Simulation summary

## Rb2AlBO4 (space group F-43m, no. 216)
G0W0@r2SCAN results
minimum over k of Ec(k) − Ev(k) in r2SCAN-based G0W0: 7.82 eV
energy of the minimum direct gap above Eg in r²SCAN-based G₀W₀: 0.01 eV

## copper cobalt selenide CuCo5Se8 (space group F-43m, no. 216)
r²SCAN results
shear modulus: 43 GPa
elastic modulus (E): 113 GPa

## Sc-Cu-Al compound ScCuAl2 (space group Fm-3m, no. 225), (110) face
r²SCAN results
γ_surf: 0.86 J/m2

## sodium lithium beryllium telluride NaLi5BeTe4 (space group C2/c, no. 15)
r2SCAN, over all directions results
CBM effective mass: 0.52 mₑ

## Zr15GeO32 (space group P1, no. 1)
r²SCAN results
heat of formation: -3.60 eV/atom

## N2S4O2 (space group P-1, no. 2)
r2SCAN+rVV10 results
total magnetic moment per atom: 0.00 μB/atom

## MgTa2O6 (space group P321)
HSE06 results
total magnetic moment per atom: 0.00 μB/atom

## potassium bismuth oxide KBiO2 (space group C2/c, no. 15)
a learned potential, on slabs that it relaxed and DFT didn't results
area-weighted surface energy of the Wulff shape (MLIP-relaxed slabs, no DFT relaxation): 0.40 J/m2
area fraction of the dominant facet family in the Wulff shape (MLIP-relaxed slabs, no DFT relaxation): 29 %
Wulff shape flatness (MLIP-relaxed slabs, no DFT relaxation): 1.35
equilibrium morphology elongation (slabs optimised with an ML potential, not with DFT): 1.26
sphericity Ψ of the Wulff construction from slabs optimized with a machine-learned interatomic potential and not with DFT: 0.89